Computed values

With DFT-r2SCAN, we obtain for a neutral vacant O site in orthorhombic PbB₄O₇ [#31] a change in total supercell magnetisation on introducing a vacancy of 0.00 μ_B.
Calculations on monoclinic LaKGeSe₄ [#4] with DD-r2SCANH with spin-orbit coupling yield a DD-r2SCANH minimum direct gap minus fundamental gap of 0.07 eV.
Calculations on cubic TiFeLaSrO₆ [#216] with r2SCAN+U+rVV10 yield a net magnetization of 0.00 μ_B/atom.
With the study of a molecule's splitting in DFT (r2SCAN, on a path from the gas that only a learned potential relaxed), we obtain for the (101̄2) face of hexagonal AuSmGe [#186] (remark: on the Au side of (10−12)) an activation barrier Ea for dissociative adsorption of H₂(g) calculated with the r2SCAN functional of 0 eV.
With DFT-r2SCAN, we obtain for Y3C [Immm] a surface energy γ of the lowest-energy face in its most stable termination of 0.86 J m-2 and a work function Φ for the most stable facet and termination of 2.93 eV.
With DFT-r2SCAN, we obtain for CaHgCd2 [Cmcm] a net magnetization of 0.00 μ_B/atom.
With DFT-r2SCAN, we obtain for the (31-3) surface of Nb7P4 [C2/m] a work function of 4.11 eV.
Calculations on tetragonal TlAg₃Mg₄ [#123] with DFT-r2SCAN yield a calculated electronic band gap of 0.00 eV.